DFT results

An N atom (in C4H11NSi; bonded to 2 C and Si; accepting an H bond from O) of the adsorbed product of the step O-SiMe2(NMe2)* + H → O-SiMe(NMe2)(CH2)* + H2 (earlier: SiMe2(NMe2)2 binds at O-H and loses NMe2 as HNMe2) on (101) surface of α-cristobalite SiO2 with a single-silanol density of 4.9 nm⁻² (at a coverage of 0.61/nm²) was studied in r²SCAN+rVV10 (remark: the product may have lower forms), where its bonded N–C distance equals 1.47 angstrom, its bonded N–Si distance equals 1.76 angstrom, its H···acceptor distance of the hydrogen bond accepted from O equals 1.60 angstrom and its height along the surface normal, measured from the adsorbate-free slab's topmost heavy atom equals 1.7 angstrom.
Within r²SCAN+rVV10, an N atom (bonded to 2 C and Zr) of intact adsorbed Zr(NMe2)4 on clean CoSi2(111) with the surface stacking sequence Si/Co/Si (at a coverage of 0.91/nm²) is found to have a bonded N–C distance of 1.45 angstrom, a bonded N–Zr distance of 2.09 angstrom and a height along the surface normal, measured from the adsorbate-free slab's topmost heavy atom of 3.9 angstrom.
An N atom (bonded to 2 C and Zr; one of 2 alike) of intact adsorbed Zr(NMe2)4 on pristine iridium (111) substrate (at a coverage of 0.98/nm²) was studied in r²SCAN+rVV10, where its bonded N–C distance equals 1.45 angstrom, its bonded N–Zr distance equals 2.07 angstrom and its height along the surface normal, measured from the adsorbate-free slab's topmost heavy atom equals 3.7 angstrom.
Within r²SCAN+rVV10, an N atom (bonded to 3 C, and to Ru of the surface) of intact adsorbed NEt3 on pristine ruthenium (0001) substrate (at a coverage of 0.99/nm²) is found to have a bonded N–C distance of 1.49 angstrom, a N(adsorbate)-Ru(surface) bond distance of 2.38 angstrom and a height along the surface normal, measured from the adsorbate-free slab's topmost heavy atom of 2.5 angstrom.
An N atom (in C7H13N2Zr; bonded to 2 C and Zr; accepting an H bond from N) of the adsorbed product of the step N-Zr(C5H5)(NMe2)2* + NH3 → N-Zr(C5H5)(NH2)(NMe2)* + HNMe2 (earlier: ZrCp(NMe2)3 binds at N-H and loses NMe2 as HNMe2) on β-Si3N4(0001) slab terminated by 6.0 NH2 and 6.0 NH per square nanometer of surface (at a coverage of 0.67/nm²) was studied in r²SCAN+rVV10 (remark: the product may have lower forms), where its bonded N–C distance equals 1.45 angstrom, its bonded N–Zr distance equals 2.09 angstrom, its H···acceptor distance of the hydrogen bond accepted from N equals 2.22 angstrom and its height along the surface normal, measured from the adsorbate-free slab's topmost heavy atom equals 2.6 angstrom.
Within r²SCAN+rVV10, an N atom (bonded to 2 C, and to Cu of the surface) of intact adsorbed pyridine on pristine copper (100) substrate (at a coverage of 0.99/nm²) is found to have a bonded N–C distance of 1.37 angstrom, a N(adsorbate)-Cu(surface) bond distance of 2.02 angstrom and a height along the surface normal, measured from the adsorbate-free slab's topmost heavy atom of 2.0 angstrom.
Within r²SCAN+rVV10, an N atom (in C6H18N3Sn; bonded to 2 C and Sn, and to Si of the surface; one of 2 alike) of reacted Sn(NMe2)4 (split into C6H18N3Sn (on Si) and C2H6N (on Si)) on clean Si(100)-p(2×2) with buckled dimers (at a coverage of 0.85/nm²) (remark: other products may be lower) is found to have a bonded N–C distance of 1.48 angstrom, a bonded N–Sn distance of 2.41 angstrom, a N(adsorbate)-Si(surface) bond distance of 1.84 angstrom and a height along the surface normal, measured from the adsorbate-free slab's topmost heavy atom of 1.4 angstrom.
An N atom (bonded to 2 C and Zr; accepting an H bond from O; one of 3 alike) of intact adsorbed Zr(NMe2)4 on hydroxylated α-Al2O3(0001) surface with 15.3 bridging OH groups per nm² (at a coverage of 0.73/nm²) was studied in r²SCAN+rVV10, where its bonded N–C distance equals 1.45 angstrom, its bonded N–Zr distance equals 2.11 angstrom, its H···acceptor distance of the hydrogen bond accepted from O equals 1.79 angstrom and its height along the surface normal, measured from the adsorbate-free slab's topmost heavy atom equals 2.6 angstrom.